Computed values

Br6 Cs1 In1 Sr1 (P312) by LC-ωPBE+SOC => calculated bandgap 9.12 eV
CsCaLaCl6 (P312) by vdW-DF3-opt1 => calculated bandgap 5.15 eV